Simulation summary

CoN2 (Pnnm), (001) surface
functional: DFT-r2SCAN
E_vac − E_F: 4.10 eV

Ru3Ta2La (P6/mmm, hexagonal)
functional: DFT-r2SCAN
compression modulus: 178 GPa